DFT results

bare Mo(110) vs. amorphous Si3N4 (4.3 nm⁻² NH2, 4.3 nm⁻² NH), initial uptake of MoCl5 after the inhibitor pinacolborane (100 Pa; a full layer wherever it stays), precursor partial pressure 10 Pa by transition-state theory on rev-vdW-DF2//r2SCAN+rVV10 (no better than guessing on published processes) (remark: this method missed its lab check on sticking probabilities; first steps on ideal surfaces, not a film's selectivity; one patch of a glass that a learned potential made; the slab has a lower form; this approach missed its lab check on selectivity; uptake on Mo(110) is rough; uptake on Si3N4 is rough) -> log10 of the uptake rate on Mo(110) over that on Si3N4 (400 °C) 0.9